DFT results

## TiSnSe2Te2 in P2/m, monoclinic, sheet, 1-layer
HSE06+D3(BJ) results
remark: doubtful: the k-mesh, or the interpolation on it, may be too coarse
N(E) within ~0.2 eV of E_F: 0.179 states/eV per atom

## TaZn8 in I4/mmm, tetragonal, (100) surface plane, film thickness 16.3 Å
WC results
N(E) within ~0.2 eV of E_F: 0.370 states/eV per atom

## Y3CoTe in P21/m
r²SCAN results
N(E) within ~0.2 eV of E_F: 0.704 states/eV per atom

## HfNb2N in P4/nmm, tetragonal, (100) surface plane, film thickness 8.1 Å
mBEEF results
N(E) within ~0.2 eV of E_F: 0.764 states/eV per atom

## MgYAuCu, (110) film, about 7 Å thick, with palladium in place of the outermost gold
HISS+SOC results
remark: doubtful
N(E) within ~0.2 eV of E_F: 0.530 states/eV per atom

## Sc3Rh in Pnma, (010) surface, 4.2 Å film
HSE12s results
N(E) within ~0.2 eV of E_F: 0.710 states/eV per atom

## Hf4Fe in I4/m, tetragonal, (100) surface plane, film thickness 7.7 Å
LDA+SOC results
N(E) within ~0.2 eV of E_F: 1.326 states/eV per atom
maximum local spin moment: 0.000 Bohr magnetons

## LaPdAuSn2 in P4/nmm, (100) surface, 9.2 Å film
HSE12 results
N(E) within ~0.2 eV of E_F: 0.417 states/eV per atom

## Sr4Mg3Al in P4/mmm, tetragonal, (110) surface plane, film thickness 14.3 Å
GGA-PBEsol results
N(E) within ~0.2 eV of E_F: 0.901 states/eV per atom

## Zr2NbIn in P4/mmm, tetragonal
r²SCAN results
N(E) within ~0.2 eV of E_F: 0.960 states/eV per atom
mean magnitude of the group velocity on the Fermi surface: 3.600 10⁵ m/s

## MgScAu2 in Fm-3m, cubic, (110) surface plane, film thickness 14.0 Å
r²SCAN-L results
N(E) within ~0.2 eV of E_F: 0.589 states/eV per atom

## Y2ScIn2 in P4/mbm, tetragonal, (100) surface plane, film thickness 15.6 Å
BEEF-vdW results
N(E) within ~0.2 eV of E_F: 1.163 states/eV per atom

## Mn2Pd6Ag in C2/m, monoclinic, (100) surface plane, film thickness 16.4 Å
GGA-PBEsol results
remark: not the ground state
N(E) within ~0.2 eV of E_F: 0.757 states/eV per atom
spin polarisation in the vicinity of the Fermi level: 2.89 %
maximum local spin moment: 4.141 Bohr magnetons

## Na5GaGe2 in P21/m, (100) surface, 11.1 Å film
GGA-PBEsol results
N(E) within ~0.2 eV of E_F: 0.114 states/eV per atom

## Y6As5Bi in C2/m, monoclinic, (010) surface plane, film thickness 18.6 Å
r²SCAN results
N(E) within ~0.2 eV of E_F: 0.136 states/eV per atom

## VZnGa2 in I-4m2, tetragonal, (100) surface plane, film thickness 3.6 Å
r²SCAN results
remark: doubtful: the cells may differ in a second way, such as a distortion that only some of them made, so their differences needn't come from the stated change
N(E) within ~0.2 eV of E_F: 0.918 states/eV per atom

## Ir3Rh in P63/mmc, hexagonal, (0001) surface plane, film thickness 4.4 Å
HSEsol results
N(E) within ~0.2 eV of E_F: 0.771 states/eV per atom

## Ni2GaS3 in Cc, monoclinic, (010) surface plane, film thickness 5.4 Å
r²SCAN+rVV10 results
N(E) within ~0.2 eV of E_F: 0.947 states/eV per atom

## WRh3 in P63/mmc, (10-10) surface, 4.7 Å film
r²SCAN results
N(E) within ~0.2 eV of E_F: 1.398 states/eV per atom

## ScPd4As2 in P42/mnm, tetragonal, (001) surface plane, film thickness 4.0 Å
LDA results
N(E) within ~0.2 eV of E_F: 0.903 states/eV per atom

## Ru2CoAl3 in P-3m1, trigonal
HSE results
N(E) within ~0.2 eV of E_F: 0.292 states/eV per atom

## Ca3Al2Si2 in Immm, orthorhombic
v2-sregTM results
N(E) within ~0.2 eV of E_F: 0.275 states/eV per atom

## Pt5Cu4 in I4/mmm, (100) surface, 8.1 Å film
r²SCAN results
N(E) within ~0.2 eV of E_F: 1.034 states/eV per atom

## Hf2AlN MAX phase, (11-20) surface plane, film thickness 7.9 Å
HSEsol results
N(E) within ~0.2 eV of E_F: 0.399 states/eV per atom

## PdZn3 in I4/mmm, tetragonal, (100) surface plane, film thickness 3.7 Å
GGA-PBEsol results
remark: doubtful
N(E) within ~0.2 eV of E_F: 0.432 states/eV per atom

## MgIn3Sn2, (010) film, approximately 14 Å thick, indexed in the ordered unit cell, with Ge on the outermost Sn sites
LDA results
remark: doubtful
N(E) within ~0.2 eV of E_F: 0.459 states/eV per atom

## BaPdAgZn in R3m, rhombohedral, (11-20) surface plane, film thickness 11.2 Å
GGA-PBEsol results
N(E) within ~0.2 eV of E_F: 0.483 states/eV per atom

## LaPd2Ga in R-3m, rhombohedral
SCAN+rVV10 results
N(E) within ~0.2 eV of E_F: 0.503 states/eV per atom
mean magnitude of the group velocity on the Fermi surface: 5.651 10⁵ m/s

## Hf3NbC2Si2 in P3m1, trigonal, (11-20) surface plane, film thickness 4.8 Å
GGA-PBEsol results
N(E) within ~0.2 eV of E_F: 0.725 states/eV per atom

## Nb3N2 in R-3c, rhombohedral, (10-11) surface plane, film thickness 8.7 Å
HISS results
N(E) within ~0.2 eV of E_F: 0.203 states/eV per atom

## MgIr4 in I4/m, tetragonal
HSEsol results
N(E) within ~0.2 eV of E_F: 0.376 states/eV per atom

## Nb4W5 in I4/mmm, tetragonal, (100) surface plane, film thickness 4.8 Å
r²SCAN results
N(E) within ~0.2 eV of E_F: 1.323 states/eV per atom